Computed values

formula & case & theory & remark & initial-state O 1s core-level binding energy shift relative to the O average in the defect-free film [eV] & ΔEB(O 1s, initial state) with respect to the same site in the defect-free cell [eV] \\
\hline
InGaZnO4 in the amorphous phase & O atom (bonded to 1 In, 2 Ga and 1 Zn; 2.91 Å from the defect) at an O vacancy (charge +2; the missing O was bonded to 2 In and 1 Ga; nearest metals Ga at 2.4 Å, In at 2.5 Å, In at 2.5 Å, Ga at 3.0 Å and Zn at 3.1 Å) & r2SCAN & not checked against measurements; a learned potential made the glass; without the cell's charged background, about 0.2 eV higher per unit of positive charge; with the core hole its sign may differ & 0.73 & 0.35 \\